Computed values

- ordered Ta₀.₅Nb₀.₅Pd₆Zn (I4/mmm, tetragonal): HISS density of states within about 0.4 eV of the Fermi energy 0.194 states/eV per atom, mixing energy relative to TaPd₆Zn and NbPd₆Zn in the P4/mmm structure -0.050 meV atom⁻¹